When an O atom (bonded to 1 In and 2 Zn; 2.83 Å from the defect) at an O vacancy holding one H (charge -1; as H on metal; the missing O was bonded to 3 In and 1 Ga; nearest metals Ga at 2.0 Å, Ga at 2.2 Å, In at 2.3 Å, In at 2.3 Å and In at 2.9 Å) in amorphous InGaZnO4 is calculated with LAK on r2SCAN geometries (remark: such values missed their lab check; a learned potential made the glass; metals trap two of the electrons, and in HSE06 such forms are almost never as stable as charge +1; includes a lasting rearrangement of the glass; the sign means little, as η is near 1), the oxygen-17 quadrupolar coupling C_Q is -3.65 MHz. When rutile TiO2 ((111) film at 0% biaxial strain, space group P42/mnm) is calculated with DD-PBE0 on r2SCAN+rVV10 geometries (remark: not checked against measurements), the calculated bandgap is 3.00 eV. When the gas-phase reaction Cd(OEt)2 → CdH(OEt) + MeCHO is calculated with ωB97M(2)//PBE0-D3(BJ) (remark: not checked against measurements), the ΔH(298 K) of reaction is 48.8 kJ mol⁻¹. When the reaction Si-CH3 + HCl → Si-Cl + CH4 of one molecule with one Si-CH3 bond in organosilicate glass (SiCOH) with two methyl groups to three Si (modelled as Si27C18O45H54) (mean over 3 typical bonds) is calculated with r2SCAN on r2SCAN+rVV10 geometries (remark: barely checked against measurements; the glass is a bond-switching model; probably about 0.2 eV too low, to judge by coupled cluster on molecules), the barrier height ΔE‡ relative to the infinitely separated molecule and glass is 1.88 eV and the energy barrier relative to the most stable pre-reaction complex at the bond is 1.87 eV. We ran r2SCAN+rVV10 on perovskite SrTiO3 with 1 Hf for Ti in 8 formula units (stress-free, space group R3, pseudocubic axes a ≤ b ≤ c) (remark: not checked against measurements; the cell is polar, so this may be a frozen ferroelectric's response; omits the quantum motion that keeps real SrTiO3 non-polar; includes local shifts around the defects) and found that its ionic polarisation using formal charges is 14.1 μC cm⁻². When interstitial oxygen in amorphous indium zinc oxide (In:Zn = 1:2) (at a site where it rests at charge 0 as a peroxide ion, with O bonded to Zn at 1.95 Å, Zn at 2.30 Å, In at 2.31 Å, and O bonded to Zn at 1.93 Å, Zn at 2.11 Å, Zn at 2.41 Å, Fermi level at the conduction band minimum, against ½O2) is calculated with HSE06 (relaxed in HSE06) (remark: a learned potential made the glass; not checked against measurements, and a related check on crystals missed; one site in one model), the ΔE$_{f}$ (charge 0) is 0.48 eV, the ΔE$_{f}$ (charge -1) is 0.19 eV and the ΔE$_{f}$ (charge -2) is -0.65 eV. We ran harmonic transition-state theory on optB88-vdW//rev-vdW-DF2 on surface decomposition of SiH$_{3}$Br* to SiH$_{3}$* + Br* on the Si termination of TaSi$_{2}$(10$\bar{1}$2) (remark: the same calculation in rev-vdW-DF2 missed its lab check on barriers; it probably has a faster way to split) and found that its log10 of the forward rate coefficient in s⁻¹ at 200 °C is 8.4, its log10 of the forward rate coefficient in s⁻¹ at 300 °C is 9.0, its log10 of the forward rate coefficient in s⁻¹ at 400 °C is 9.4, its log10 of the reverse rate constant in s⁻¹ at 300 °C, per site at unit coverages is 0.5 and its log10 of the reaction probability per incident gas molecule at 300 °C is -2.9. When the reaction MoCl5 → MoCl4* + Cl* at a full inhibitor layer of acetylacetone (enol) (bound by Hacac + OH* → C5H7O2* + H2O; 3.1 per nm²) on amorphous Ta2O5 with 4.7 OH per nm² (1.27 nm² cell, gas at 10 Pa) is calculated with transition-state theory on r2SCAN+rVV10 (remark: not checked against measurements; a product has no bond to the surface, and might desorb; a surface atom is drawn up, over an unknown barrier; from a constrained structure, not a true saddle; one patch of a glass that a learned potential made; other bonds change too; the slab has a lower form; with estimated vibrations), the log10 of the backward rate constant (s⁻¹) at 400 °C is -1.4. When a B atom (in B2H6; bonded to 4 H) of reacted B2H6 (rearranged) on amorphous Al2O3 with 7.2 OH per nm² (coverage 0.90 per nm²) is calculated with PBEsol ΔSCF on r2SCAN+rVV10 geometries (remark: its lab check passed, but had no case like this; one small patch, and a learned potential made the glass; the surface is metastable, as it has a lower form; other products may be lower), the E$_{B}$(B 1s) (adsorbate-free surface E$_{vac}$ = 0, calibrated to one experimental line) is 193.79 eV. We ran r2SCAN+rVV10 on the reaction Si(nPr)(OMe)3 → Si(nPr)(OMe)2* + OMe* (opening one of the surface's Si-Si bonds; Si(nPr)(OMe)3 = trimethoxy(propyl)silane) on Si(100)-(2×1) with two H per dimer, one on each dimer atom (supercell area of 1.18 nm²) and found that its length of the new Si-Si bond in the product is 2.35 Å and its bond distance of the new O-Si bond in the final state is 1.66 Å. We ran B3LYP-D4/C-PCM on the second transition state in the aqueous cleavage of the B-O bond of BF2-OSi(OH)3 (a cluster model of borosilicate glass) by acid hydrolysis with H3O⁺ (3 further explicit waters, etchant at 1 mol/L, associative path; at this point: H transfer) and found that its B–O distance to the leaving group is 1.491 Å and its magnitude of the imaginary vibrational frequency is 437 cm-1. We ran RPBE on Ti2 cluster on Mo(110) (most stable cluster geometry obtained, surface reaction not included) (remark: the same calculation in r2SCAN+rVV10 missed its lab check) and found that its E$_{b}$ = [n E$_{adatom}$/slab − E$_{cluster}$/slab − (n − 1) E$_{slab}$]/n is 0.14 eV, its dissociation energy for loss of one atom as an isolated adatom is 0.28 eV, its energy per metal atom referenced to the bulk phase of the metal is 0.00 eV and its cohesive energy per atom of the adsorbed cluster, including its bonding to the surface, vs. free atoms (positive = bound) is 4.82 eV. We ran HSE06 on a vacancy of Si next to interstitial O in 4H-SiC [P63mc] (4H polytype, charge +1, spin 1/2, on the hexagonal site of Si, about Cs symmetry, nucleus: C with 4 Si at 1.88 to 1.89 Å, 2.88 Å from the atom with the most spin, mean of 2 alike) (remark: a lower, rearranged state exists) and found that its ¹³C hyperfine A-tensor eigenvalue closest to zero is 15.2 MHz, its A(¹³C) principal value (second largest in magnitude) is 15.4 MHz, its largest-magnitude principal component of the carbon-13 HFC tensor is 27.7 MHz and its part of the ¹³C hyperfine constant a$_{iso}$ due to core-electron spin polarization is -3.97 MHz. When the gas-phase dissociation NbFCl4⁺ → NbCl4⁺ + F is calculated with ωB97M-V//ωB97X-D3(BJ) (remark: not checked against measurements), the dissociation energy (T = 0 K) is 1.92 eV. We ran rev-vdW-DF2 on the reaction Ru(C2H5)Cp(CO)2* → Ru(C2H4)Cp(CO)2* + H* on Ru(0001) precovered with 10.1 O per nm² (1.59 nm² cell) (remark: this method missed its lab check on clean surfaces' barriers; it binds differently on the clean surface) and found that its ΔΔE_TS (covered − clean, each vs. gas phase) is 1.71 eV. When the reaction SiH4* → SiH3* + H* on Si-terminated CoSi2(111) precovered with 3.6 CO per nm² (A = 1.12 nm²) is calculated with rev-vdW-DF2 (remark: this method missed its lab check on clean surfaces' barriers; the clean surface's value is doubtful), the ΔΔE_TS (covered − clean, each vs. gas phase) is 0.74 eV.